1. ordered NbSe1.75S0.25 in R3m: rVV10 (remark: doubtful: the cell and its end members may not have kept one structure) mixing enthalpy with respect to R3m NbSe2 and R3m NbS2 -2.752 meV per atom